Relaxed structures from a DFT study of these cases:
- Hf(NO3)4 adsorbed on a full inhibitor layer of aniline (bound by aniline → C6H6N* + ½ H2; 2.7 per nm²) on bare W(110)
- the reaction Hf(NO3)4 → HfN4O12* (with its ring open) at a full inhibitor layer of aniline (bound by aniline → C6H6N* + ½ H2; 2.7 per nm²) on bare W(110)
- the reaction Hf(NO3)4 → HfN4O12* (with its ring open) at a full inhibitor layer of aniline (bound by aniline → C6H6N* + ½ H2; 2.7 per nm²), less one molecule per cell, on bare W(110)

They can include metastable forms and reference structures, such as a clean host or a free molecule. Learned potentials proposed many of the starting structures, and made any amorphous part.

A slab (C24H24HfN8O12W84), relaxed in r2SCAN+rVV10 with the first 42 atoms held:
153
Lattice="12.9382 0 0 -5.9863 11.47 0 0 0 30" pbc="T T F"
W 3.862 0.273 6
W 11.586 0.819 6
W 6.373 1.365 6
W 1.159 1.912 6
W 8.883 2.458 6
W 3.669 3.004 6
W -1.545 3.55 6
W 6.179 4.096 6
W 0.965 4.643 6
W 8.69 5.189 6
W 3.476 5.735 6
W -1.738 6.281 6
W 5.986 6.827 6
W 0.772 7.374 6
W 8.497 7.92 6
W 3.283 8.466 6
W -1.931 9.012 6
W 5.793 9.558 6
W 0.579 10.104 6
W -4.635 10.651 6
W 3.09 11.197 6
W 0 0 8.235
W 7.724 0.546 8.235
W 2.51 1.092 8.235
W 10.235 1.639 8.235
W 5.021 2.185 8.235
W -0.193 2.731 8.235
W 7.531 3.277 8.235
W 2.317 3.823 8.235
W 10.042 4.37 8.235
W 4.828 4.916 8.235
W -0.386 5.462 8.235
W 7.338 6.008 8.235
W 2.124 6.554 8.235
W -3.09 7.101 8.235
W 4.635 7.647 8.235
W -0.579 8.193 8.235
W 7.145 8.739 8.235
W 1.931 9.285 8.235
W -3.283 9.832 8.235
W 4.441 10.378 8.235
W -0.772 10.924 8.235
W 3.87 0.262 10.44
W 11.595 0.834 10.438
W 6.182 4.089 10.449
W 0.76 7.397 10.433
W 3.288 8.452 10.431
W 0.587 10.104 10.424
W 3.131 11.202 10.437
W 6.365 1.385 10.475
W 1.152 1.931 10.474
W 8.879 2.467 10.528
W 3.649 3.023 10.457
W -1.568 3.53 10.467
W 0.964 4.648 10.472
W 8.682 5.183 10.51
W 3.46 5.747 10.484
W -1.753 6.28 10.456
W 6.001 6.822 10.489
W 8.482 7.918 10.511
W -1.941 9.003 10.48
W 5.799 9.544 10.498
W -4.632 10.635 10.467
W 12.893 0.06 12.638
W 7.846 0.5 12.597
W 2.589 1.092 12.57
W 5.026 2.155 12.646
W -0.14 2.78 12.649
W 4.854 4.845 12.639
W -0.404 5.491 12.579
W 2.077 6.546 12.633
W -0.583 8.206 12.597
W 1.944 9.243 12.637
W 4.417 10.409 12.56
W 10.108 4.429 12.654
W 7.3 6.023 12.733
W 4.613 7.624 12.725
W -3.337 9.839 12.727
W -0.717 10.892 12.68
W 2.285 3.85 12.834
W -3.055 7.104 12.804
W 7.082 8.787 12.754
W 10.317 1.646 12.937
W 7.492 3.259 12.87
N 6.1 1.998 14.403
N 1.202 2.705 14.383
N 2.549 5.567 14.407
C 6.485 0.604 14.519
C 1.292 1.27 14.575
N 8.49 3.546 14.582
C 3.918 5.985 14.578
C 0.077 9.653 14.632
C 7.894 0.371 14.73
O 9.703 4.188 14.713
C 2.402 10.481 14.712
C 0.063 0.578 14.822
C 2.529 0.579 14.798
O 10.412 1.765 14.795
N -2.945 7.245 14.803
C 5.775 7.602 14.825
C 1.511 9.363 14.804
C -4.748 9.867 14.791
C -0.455 11.014 14.797
C 4.817 4.89 14.862
C 4.342 7.345 14.879
C -3.473 10.58 14.861
C 6.962 10.644 14.872
C 6.198 5.183 15.031
H -0.798 5.611 14.955
C 6.735 6.489 14.958
H -0.573 8.873 15.037
H 3.423 10.352 15.085
H 12.151 1.14 15.16
H 0.889 3.177 15.231
H 1.981 5.608 15.249
H -3.79 7.645 15.19
H 3.34 1.128 15.261
H 8.437 1.12 15.261
H 6.034 2.484 15.294
H 4.396 4.007 15.33
H 6.081 10.223 15.337
H 3.688 8.024 15.412
H 1.773 8.511 15.421
H 6.055 8.497 15.358
H 8.17 8.947 15.368
H 6.793 4.431 15.518
H -2.729 10.097 15.484
H -1.271 11.209 15.476
H 7.621 6.648 15.565
C -0.864 6.367 15.746
O 8.211 3.05 15.789
C -2.006 7.174 15.82
O -0.708 3.425 16.353
Hf 10.146 2.806 16.589
H 0.927 5.721 16.742
C 0.084 6.401 16.76
C -2.188 7.952 16.976
H -3.101 8.53 17.082
O 11.354 0.926 17.248
O 9.221 0.912 17.325
O 9.767 4.886 17.291
N 10.305 0.227 17.417
N -0.365 3.432 17.62
O 4.329 10.511 17.614
O 0.779 3.587 17.948
C -0.072 7.231 17.864
C -1.23 7.994 17.974
N 9.017 4.544 18.282
O -1.331 3.256 18.401
O 8.888 3.274 18.395
H 0.676 7.245 18.646
H -1.394 8.614 18.847
O 8.487 5.337 19.002

A slab (C24H24HfN8O12W84), relaxed in r2SCAN+rVV10 with the first 42 atoms held:
153
Lattice="12.9382 0 0 -5.9863 11.47 0 0 0 30" pbc="T T F"
W 3.862 0.273 6
W 11.586 0.819 6
W 6.373 1.365 6
W 1.159 1.912 6
W 8.883 2.458 6
W 3.669 3.004 6
W -1.545 3.55 6
W 6.179 4.096 6
W 0.965 4.643 6
W 8.69 5.189 6
W 3.476 5.735 6
W -1.738 6.281 6
W 5.986 6.827 6
W 0.772 7.374 6
W 8.497 7.92 6
W 3.283 8.466 6
W -1.931 9.012 6
W 5.793 9.558 6
W 0.579 10.104 6
W -4.635 10.651 6
W 3.09 11.197 6
W 0 0 8.235
W 7.724 0.546 8.235
W 2.51 1.092 8.235
W 10.235 1.639 8.235
W 5.021 2.185 8.235
W -0.193 2.731 8.235
W 7.531 3.277 8.235
W 2.317 3.823 8.235
W 10.042 4.37 8.235
W 4.828 4.916 8.235
W -0.386 5.462 8.235
W 7.338 6.008 8.235
W 2.124 6.554 8.235
W -3.09 7.101 8.235
W 4.635 7.647 8.235
W -0.579 8.193 8.235
W 7.145 8.739 8.235
W 1.931 9.285 8.235
W -3.283 9.832 8.235
W 4.441 10.378 8.235
W -0.772 10.924 8.235
W 3.871 0.27 10.445
W 0.759 7.402 10.437
W 3.286 8.452 10.444
W 0.588 10.106 10.434
W 3.116 11.169 10.416
W 11.591 0.84 10.462
W 6.35 1.365 10.46
W 1.153 1.916 10.529
W 8.89 2.465 10.476
W 3.637 3.011 10.481
W -1.549 3.553 10.455
W 6.201 4.079 10.458
W 0.963 4.647 10.498
W 8.696 5.187 10.475
W 3.459 5.743 10.485
W -1.753 6.29 10.481
W 5.995 6.82 10.462
W 8.492 7.922 10.492
W -1.934 9.021 10.488
W 5.809 9.553 10.517
W -4.628 10.653 10.506
W 7.851 0.534 12.565
W 10.257 1.715 12.606
W 5.033 2.158 12.648
W 4.845 4.868 12.63
W -0.39 5.519 12.567
W -0.596 8.243 12.638
W -3.283 9.801 12.646
W 4.405 10.415 12.58
W 2.632 1.064 12.699
W -0.178 2.766 12.687
W 7.512 3.286 12.71
W 9.986 4.369 12.675
W 7.298 5.998 12.655
W 2.071 6.567 12.661
W -3.048 7.105 12.714
W 4.619 7.63 12.712
W 7.098 8.734 12.706
W 1.921 9.248 12.674
W -0.685 10.932 12.705
W 12.794 0.01 12.824
W 2.28 3.901 12.862
N 6.325 2.19 14.334
N 2.656 5.565 14.416
N -2.945 5.685 14.444
C 6.661 0.796 14.539
N 1.005 3.119 14.456
C 4.03 5.984 14.585
C -5.08 10.378 14.628
C -3.73 11.05 14.591
C 8.077 0.512 14.721
C 1.02 1.719 14.688
C 2.482 10.568 14.662
C 2.298 1.04 14.816
C 4.976 4.91 14.812
C 6.391 5.263 14.83
C 5.8 7.687 14.83
C 0.099 9.876 14.808
H 9.127 5.463 14.927
C 6.823 6.63 14.87
C 4.391 7.36 14.881
C 1.521 9.507 14.857
C -0.341 11.259 14.852
C -0.215 1.065 15.012
H 7.9 9.351 15
H 3.505 10.369 15.011
H -0.95 7.335 15.064
H -2.945 10.508 15.128
C 6.69 11.127 15.069
H 6.055 2.671 15.19
H 0.628 3.668 15.228
H 8.684 1.221 15.276
H 11.877 1.665 15.326
H 7.068 4.53 15.259
H 2.116 5.513 15.28
H 6.054 8.61 15.336
H -0.58 9.176 15.289
H 4.783 0.072 15.447
H 4.618 4.043 15.355
C -1.888 5.452 15.369
H 7.726 6.847 15.431
H 3.693 8.011 15.392
H 3.012 1.468 15.513
H 1.79 8.668 15.488
H 5.853 10.624 15.534
C -0.867 6.382 15.571
H 10.236 3.577 16.025
C -1.896 4.291 16.161
C 0.128 6.16 16.528
H 0.873 6.928 16.708
O 4.998 2.374 17.095
C -0.913 4.076 17.111
O 7.813 3.041 17.318
C 0.115 5.007 17.297
O 2.965 3.185 17.406
O 8.32 5.192 17.368
O 7.117 0.425 17.659
H -0.944 3.181 17.723
N 4.028 2.835 17.844
N 7.722 4.25 17.807
H 0.877 4.835 18.046
O 0.283 9.895 18.009
N 0.333 11.062 18.256
Hf 6.41 2.171 18.762
O 6.893 4.306 18.799
O 5.578 0.181 19.142
O 4.37 2.887 19.088
O 8.173 1.777 19.982
O 6.344 2.408 20.92
N 7.584 2.076 21.104
O 8.119 2.049 22.163

A slab (C24H24HfN8O12W84), relaxed in r2SCAN+rVV10 with the first 42 atoms held:
153
Lattice="12.9382 0 0 -5.9863 11.47 0 0 0 30" pbc="T T F"
W 3.862 0.273 6
W 11.586 0.819 6
W 6.373 1.365 6
W 1.159 1.912 6
W 8.883 2.458 6
W 3.669 3.004 6
W -1.545 3.55 6
W 6.179 4.096 6
W 0.965 4.643 6
W 8.69 5.189 6
W 3.476 5.735 6
W -1.738 6.281 6
W 5.986 6.827 6
W 0.772 7.374 6
W 8.497 7.92 6
W 3.283 8.466 6
W -1.931 9.012 6
W 5.793 9.558 6
W 0.579 10.104 6
W -4.635 10.651 6
W 3.09 11.197 6
W 0 0 8.235
W 7.724 0.546 8.235
W 2.51 1.092 8.235
W 10.235 1.639 8.235
W 5.021 2.185 8.235
W -0.193 2.731 8.235
W 7.531 3.277 8.235
W 2.317 3.823 8.235
W 10.042 4.37 8.235
W 4.828 4.916 8.235
W -0.386 5.462 8.235
W 7.338 6.008 8.235
W 2.124 6.554 8.235
W -3.09 7.101 8.235
W 4.635 7.647 8.235
W -0.579 8.193 8.235
W 7.145 8.739 8.235
W 1.931 9.285 8.235
W -3.283 9.832 8.235
W 4.441 10.378 8.235
W -0.772 10.924 8.235
W 3.873 0.272 10.445
W 0.759 7.403 10.436
W 3.285 8.453 10.444
W 0.589 10.107 10.435
W 3.114 11.169 10.42
W 11.591 0.84 10.461
W 6.352 1.364 10.465
W 1.154 1.916 10.528
W 8.89 2.464 10.479
W 3.638 3.011 10.481
W -1.548 3.553 10.454
W 6.203 4.077 10.455
W 0.963 4.647 10.498
W 8.697 5.185 10.475
W 3.458 5.744 10.483
W -1.753 6.29 10.48
W 5.994 6.821 10.458
W 8.492 7.923 10.49
W -1.934 9.021 10.486
W 5.808 9.554 10.517
W -4.628 10.653 10.506
W 7.853 0.536 12.58
W 10.261 1.714 12.604
W 4.847 4.865 12.62
W -0.39 5.519 12.565
W 7.301 5.999 12.647
W -0.599 8.243 12.633
W -3.284 9.801 12.645
W 4.406 10.413 12.583
W 2.634 1.067 12.695
W 5.036 2.158 12.657
W -0.174 2.766 12.689
W 7.511 3.284 12.716
W 9.987 4.367 12.672
W 2.07 6.568 12.661
W -3.048 7.105 12.712
W 4.62 7.63 12.71
W 7.097 8.733 12.707
W 1.922 9.247 12.678
W -0.685 10.932 12.704
W 12.793 0.008 12.822
W 2.279 3.904 12.864
N 6.302 2.167 14.363
N 2.664 5.568 14.413
N -2.965 5.69 14.441
N 1.005 3.123 14.467
C 6.65 0.774 14.556
C 4.04 5.983 14.569
C -5.085 10.38 14.622
C -3.735 11.052 14.582
C 8.066 0.495 14.741
C 1.016 1.721 14.689
C 2.484 10.554 14.675
C 2.294 1.042 14.807
C 4.98 4.902 14.79
C 6.398 5.252 14.802
C 5.81 7.679 14.829
C 0.107 9.844 14.79
H 9.097 5.461 14.902
C 6.833 6.621 14.858
C 4.402 7.354 14.879
C 1.53 9.487 14.866
C -0.348 11.226 14.852
C -0.218 1.067 15.013
H -0.894 7.263 15.018
H 7.898 9.353 14.994
H 3.507 10.36 15.022
H -2.951 10.511 15.121
C 6.687 11.128 15.067
H 6.082 2.654 15.234
H 0.609 3.667 15.232
H 7.068 4.521 15.243
H -0.575 9.131 15.25
H 8.677 1.211 15.283
H 11.877 1.667 15.335
H 2.145 5.518 15.29
H 6.065 8.601 15.337
H 4.622 4.049 15.355
C -1.927 5.441 15.38
H 7.732 6.835 15.43
H 3.708 7.992 15.411
H 4.78 0.024 15.46
H 3 1.458 15.518
H 1.802 8.646 15.494
H 5.852 10.624 15.534
C -0.863 6.326 15.558
H 10.113 3.621 16.081
C -1.992 4.304 16.205
C 0.115 6.09 16.528
H 0.897 6.824 16.689
C -1.027 4.075 17.17
C 0.038 4.966 17.336
O 6.073 3.551 17.461
O 8.033 4.573 17.486
O 3.65 5.431 17.451
O 3.569 2.595 17.573
H -1.099 3.203 17.809
O 1.482 1.947 17.866
N 6.933 4.409 17.939
H 0.767 4.798 18.119
O 2.888 7.407 18.063
N 2.436 2.579 18.214
N 3.399 6.357 18.333
Hf 4.515 4.041 18.915
O 6.446 5.065 18.942
O 2.463 3.343 19.26
O 3.767 6.005 19.52
O 5.288 2.268 19.925
N 5.155 2.771 21.117
O 4.678 3.979 21.074
O 5.439 2.2 22.118

A slab (C24H24HfN8O12W84), relaxed in r2SCAN+rVV10 with the first 42 atoms held:
153
Lattice="12.9382 0 0 -5.9863 11.47 0 0 0 30" pbc="T T F"
W 3.862 0.273 6
W 11.586 0.819 6
W 6.373 1.365 6
W 1.159 1.912 6
W 8.883 2.458 6
W 3.669 3.004 6
W -1.545 3.55 6
W 6.179 4.096 6
W 0.965 4.643 6
W 8.69 5.189 6
W 3.476 5.735 6
W -1.738 6.281 6
W 5.986 6.827 6
W 0.772 7.374 6
W 8.497 7.92 6
W 3.283 8.466 6
W -1.931 9.012 6
W 5.793 9.558 6
W 0.579 10.104 6
W -4.635 10.651 6
W 3.09 11.197 6
W 0 0 8.235
W 7.724 0.546 8.235
W 2.51 1.092 8.235
W 10.235 1.639 8.235
W 5.021 2.185 8.235
W -0.193 2.731 8.235
W 7.531 3.277 8.235
W 2.317 3.823 8.235
W 10.042 4.37 8.235
W 4.828 4.916 8.235
W -0.386 5.462 8.235
W 7.338 6.008 8.235
W 2.124 6.554 8.235
W -3.09 7.101 8.235
W 4.635 7.647 8.235
W -0.579 8.193 8.235
W 7.145 8.739 8.235
W 1.931 9.285 8.235
W -3.283 9.832 8.235
W 4.441 10.378 8.235
W -0.772 10.924 8.235
W 3.871 0.271 10.445
W 0.759 7.401 10.437
W 3.286 8.452 10.444
W 0.588 10.106 10.433
W 3.116 11.169 10.416
W 11.591 0.84 10.462
W 6.35 1.365 10.461
W 1.153 1.915 10.528
W 8.89 2.465 10.476
W 3.638 3.011 10.481
W -1.549 3.553 10.454
W 6.201 4.078 10.458
W 0.964 4.647 10.497
W 8.697 5.187 10.474
W 3.459 5.743 10.485
W -1.752 6.29 10.481
W 5.995 6.821 10.461
W 8.493 7.923 10.492
W -1.934 9.021 10.487
W 5.809 9.553 10.518
W -4.628 10.652 10.507
W 7.851 0.534 12.566
W 10.258 1.715 12.606
W 4.846 4.869 12.629
W -0.39 5.518 12.567
W 7.3 5.998 12.647
W -0.597 8.242 12.636
W -3.282 9.8 12.647
W 4.404 10.416 12.581
W 2.633 1.063 12.701
W 5.033 2.158 12.652
W -0.177 2.767 12.685
W 7.511 3.286 12.711
W 9.986 4.368 12.673
W 2.071 6.565 12.663
W -3.045 7.105 12.715
W 4.617 7.632 12.71
W 7.097 8.731 12.711
W 1.92 9.247 12.674
W -0.684 10.933 12.705
W 12.794 0.009 12.824
W 2.284 3.899 12.859
N 6.319 2.182 14.341
N 2.668 5.558 14.415
N -2.954 5.683 14.446
C 6.659 0.788 14.54
N 1.006 3.119 14.452
C 4.04 5.985 14.587
C -5.083 10.378 14.629
C -3.733 11.048 14.59
C 8.076 0.507 14.721
C 1.02 1.718 14.684
C 2.488 10.565 14.658
C 2.297 1.038 14.818
C 4.999 4.924 14.811
C 6.411 5.292 14.824
C 5.791 7.71 14.829
C 0.106 9.867 14.806
H 9.113 5.465 14.923
C 6.826 6.665 14.863
C 4.387 7.365 14.879
C 1.528 9.503 14.857
C -0.34 11.248 14.852
C -0.216 1.066 15.01
H 7.896 9.351 15.002
H 3.508 10.37 15.012
H -0.912 7.283 15.074
H -2.948 10.507 15.128
C 6.688 11.128 15.07
H 6.081 2.668 15.206
H 0.634 3.668 15.225
H 8.688 1.221 15.267
H 11.876 1.666 15.324
H 4.651 4.047 15.346
H 7.09 4.572 15.267
H 2.133 5.491 15.281
H 6.032 8.635 15.337
H -0.574 9.161 15.276
C -1.905 5.426 15.372
H 7.729 6.891 15.421
H 3.684 8.008 15.393
H 4.792 0.057 15.46
H 3.007 1.46 15.522
H 1.802 8.663 15.486
H 5.85 10.629 15.539
C -0.861 6.329 15.581
H 10.182 3.559 16
C -1.941 4.259 16.156
C 0.127 6.073 16.537
H 0.897 6.816 16.716
O 7.467 3.294 17.119
C -0.967 4.014 17.109
O 4.862 2.031 17.275
O 3.11 3.382 17.268
C 0.083 4.918 17.301
O 8.444 5.246 17.449
O 7.067 0.472 17.631
N 4.152 3.022 17.748
H -1.021 3.115 17.713
N 7.866 4.285 17.873
O 3.083 11.064 17.863
H 0.842 4.724 18.048
N 8.235 0.387 18.186
Hf 6.46 2.241 18.761
O 4.726 3.579 18.764
O 8.401 1.279 19.112
O 7.539 4.109 19.11
O 5.351 0.789 19.944
O 6.337 2.435 20.918
N 5.6 1.378 21.079
O 5.2 0.996 22.129

A slab (C24H24HfN8O12W84), relaxed in r2SCAN+rVV10 with the first 42 atoms held:
153
Lattice="12.9382 0 0 -5.9863 11.47 0 0 0 30" pbc="T T F"
W 3.862 0.273 6
W 11.586 0.819 6
W 6.373 1.365 6
W 1.159 1.912 6
W 8.883 2.458 6
W 3.669 3.004 6
W -1.545 3.55 6
W 6.179 4.096 6
W 0.965 4.643 6
W 8.69 5.189 6
W 3.476 5.735 6
W -1.738 6.281 6
W 5.986 6.827 6
W 0.772 7.374 6
W 8.497 7.92 6
W 3.283 8.466 6
W -1.931 9.012 6
W 5.793 9.558 6
W 0.579 10.104 6
W -4.635 10.651 6
W 3.09 11.197 6
W 0 0 8.235
W 7.724 0.546 8.235
W 2.51 1.092 8.235
W 10.235 1.639 8.235
W 5.021 2.185 8.235
W -0.193 2.731 8.235
W 7.531 3.277 8.235
W 2.317 3.823 8.235
W 10.042 4.37 8.235
W 4.828 4.916 8.235
W -0.386 5.462 8.235
W 7.338 6.008 8.235
W 2.124 6.554 8.235
W -3.09 7.101 8.235
W 4.635 7.647 8.235
W -0.579 8.193 8.235
W 7.145 8.739 8.235
W 1.931 9.285 8.235
W -3.283 9.832 8.235
W 4.441 10.378 8.235
W -0.772 10.924 8.235
W 3.877 0.267 10.425
W 6.175 4.096 10.449
W 0.757 7.402 10.428
W 3.287 8.458 10.434
W 0.593 10.109 10.416
W 3.133 11.208 10.436
W 11.597 0.83 10.452
W 6.367 1.391 10.47
W 1.154 1.916 10.519
W 8.88 2.467 10.527
W 3.641 3.016 10.465
W -1.559 3.514 10.493
W 0.966 4.645 10.474
W 8.684 5.181 10.513
W 3.456 5.753 10.479
W -1.75 6.272 10.456
W 5.999 6.819 10.477
W 8.489 7.905 10.484
W -1.936 9 10.471
W 5.806 9.551 10.5
W -4.622 10.64 10.489
W 7.843 0.518 12.605
W 5.01 2.179 12.649
W 4.855 4.884 12.648
W -0.407 5.508 12.557
W 2.051 6.563 12.643
W -0.595 8.214 12.589
W 1.932 9.261 12.636
W -3.294 9.798 12.628
W 4.414 10.443 12.569
W 2.639 1.032 12.67
W -0.113 2.752 12.68
W 10.092 4.443 12.657
W 7.302 6.045 12.712
W 4.591 7.647 12.692
W 7.064 8.756 12.688
W -0.699 10.923 12.653
W 12.843 0.015 12.757
W 2.331 3.913 12.82
W -3.067 7.129 12.812
W 7.471 3.274 12.851
W 10.299 1.68 12.959
N 6.074 2.027 14.396
N 1.222 3.066 14.413
N 2.615 5.597 14.403
C 6.454 0.633 14.516
C 1.276 1.669 14.647
N 8.391 3.626 14.577
C 3.967 6.074 14.568
C 0.047 9.686 14.599
C -4.973 10.317 14.643
C -3.618 10.96 14.585
C 7.862 0.404 14.739
O 9.6 4.286 14.721
C 2.373 10.512 14.712
C 2.501 0.946 14.821
O 10.323 1.869 14.809
N -3.06 7.494 14.802
C 5.664 7.856 14.814
C 1.478 9.393 14.792
C -0.492 11.041 14.779
C 0.017 1.051 14.906
C 4.944 5.048 14.88
C 4.271 7.466 14.856
C 6.694 6.821 14.985
H -0.603 8.903 14.997
C 6.836 11.135 15.013
C 6.291 5.481 15.09
H -3.971 7.838 15.069
H 7.944 9.33 15.101
H -2.843 10.366 15.073
H 3.387 10.388 15.105
H -0.795 1.675 15.214
H 0.818 3.594 15.182
H -0.667 6.317 15.177
H 8.402 1.146 15.284
H 6.048 2.532 15.278
H 2.093 5.493 15.273
H 3.539 8.094 15.341
H 5.862 8.809 15.289
H 3.288 1.349 15.448
H 4.587 4.158 15.387
H 1.719 8.552 15.433
H 5.961 10.708 15.482
H -1.318 11.225 15.453
H 6.951 4.809 15.611
H 7.564 7.065 15.583
O 8.11 3.134 15.79
C -2.25 7.556 15.932
C -1 6.931 16.011
O -0.909 3.85 16.111
Hf 10.059 3.034 16.557
C -2.679 8.316 17.033
H -3.664 8.775 17.009
C -0.188 7.12 17.12
H 0.784 6.644 17.159
O 9.259 1.047 17.287
N -0.432 3.973 17.33
O 9.494 5.092 17.252
O 11.372 1.35 17.372
N 10.407 0.514 17.471
O 0.735 4.224 17.498
O 4.581 10.813 17.688
C -1.871 8.485 18.145
O -1.279 3.796 18.226
C -0.61 7.902 18.19
N 8.889 4.68 18.309
O 8.923 3.399 18.437
H -2.228 9.077 18.979
O 8.334 5.408 19.076
H 0.031 8.042 19.051

A slab (C18H18HfN7O12W84), relaxed in r2SCAN+rVV10 with the first 42 atoms held:
140
Lattice="12.9382 0 0 -5.9863 11.47 0 0 0 27.5" pbc="T T F"
W 3.862 0.273 6
W 11.586 0.819 6
W 6.373 1.365 6
W 1.159 1.912 6
W 8.883 2.458 6
W 3.669 3.004 6
W -1.545 3.55 6
W 6.179 4.096 6
W 0.965 4.643 6
W 8.69 5.189 6
W 3.476 5.735 6
W -1.738 6.281 6
W 5.986 6.827 6
W 0.772 7.374 6
W 8.497 7.92 6
W 3.283 8.466 6
W -1.931 9.012 6
W 5.793 9.558 6
W 0.579 10.104 6
W -4.635 10.651 6
W 3.09 11.197 6
W 0 0 8.235
W 7.724 0.546 8.235
W 2.51 1.092 8.235
W 10.235 1.639 8.235
W 5.021 2.185 8.235
W -0.193 2.731 8.235
W 7.531 3.277 8.235
W 2.317 3.823 8.235
W 10.042 4.37 8.235
W 4.828 4.916 8.235
W -0.386 5.462 8.235
W 7.338 6.008 8.235
W 2.124 6.554 8.235
W -3.09 7.101 8.235
W 4.635 7.647 8.235
W -0.579 8.193 8.235
W 7.145 8.739 8.235
W 1.931 9.285 8.235
W -3.283 9.832 8.235
W 4.441 10.378 8.235
W -0.772 10.924 8.235
W 3.875 0.267 10.443
W 3.281 8.45 10.446
W 0.585 10.097 10.439
W 3.118 11.161 10.415
W 11.586 0.835 10.461
W 6.356 1.367 10.458
W 1.154 1.916 10.518
W 8.889 2.457 10.467
W 3.649 3.002 10.485
W -1.539 3.579 10.462
W 6.204 4.081 10.472
W 0.969 4.642 10.494
W 8.694 5.188 10.463
W 3.468 5.74 10.479
W -1.746 6.3 10.472
W 5.991 6.813 10.455
W 0.753 7.369 10.459
W 8.483 7.927 10.488
W -1.93 9.019 10.493
W 5.804 9.552 10.513
W -4.631 10.666 10.5
W 7.842 0.529 12.544
W 10.247 1.691 12.613
W -0.197 2.764 12.643
W 10.013 4.355 12.587
W 4.85 4.859 12.648
W 2.092 6.566 12.629
W 4.392 10.414 12.582
W 2.644 1.049 12.719
W 5.052 2.152 12.657
W 7.53 3.281 12.708
W 7.338 5.99 12.707
W -3.185 7.064 12.686
W 4.628 7.607 12.723
W -0.617 8.276 12.666
W 7.048 8.752 12.655
W 1.899 9.235 12.695
W -3.235 9.879 12.664
W -0.672 10.943 12.721
W 12.812 0.02 12.815
W 2.32 3.888 12.805
W -0.415 5.477 12.81
N 6.379 2.212 14.338
N -1.881 7.801 14.314
O -3.171 8.426 14.252
N 1.015 3.088 14.351
N 2.676 5.572 14.383
C 6.753 0.833 14.544
C 1.031 1.702 14.622
C 4.051 5.987 14.577
C 2.584 10.609 14.601
C 8.18 0.561 14.687
O -0.279 5.47 14.687
C -5.025 10.397 14.662
C -3.683 11.079 14.657
C 2.316 1.066 14.832
C 4.992 4.904 14.829
C 5.843 7.668 14.82
C 6.404 5.247 14.895
C 6.85 6.599 14.905
C 4.427 7.361 14.884
C 1.622 9.567 14.899
H 3.623 10.413 14.915
C -0.229 11.294 14.913
C -0.201 1.058 14.996
H 7.955 9.366 15.014
C 0.225 9.944 14.987
H 0.649 3.67 15.096
C 6.737 11.127 15.086
H 8.806 1.267 15.23
H 6.153 2.707 15.201
H 2.114 5.519 15.233
H -2.916 10.57 15.235
H 11.9 1.663 15.329
H 7.084 4.521 15.327
H 6.109 8.602 15.3
H 4.614 4.048 15.38
H 7.779 6.816 15.423
H 3.747 8.007 15.423
H 4.876 0.124 15.47
H 2.988 1.53 15.548
H 1.921 8.694 15.468
H -0.434 9.224 15.456
H 5.9 10.611 15.536
O -1.8 7.341 15.558
O 10.903 3.845 16.129
Hf -0.955 5.781 16.525
O 8.811 3.543 16.688
N 9.794 4.231 16.664
O 0.681 4.265 16.942
O 0.769 7.029 17.045
O 9.843 5.424 17.125
N 0.139 7.811 17.885
O -1.064 7.457 18.085
N 0.307 4.018 18.158
O 0.663 8.761 18.382
O -0.693 4.727 18.522
O 0.846 3.21 18.851
